| Formula | Symmetry | Method | ε(0) |
|---|---|---|---|
| NaAuPbSe2 | P2/c, No. 13 | DFT-PBEsol | 19 |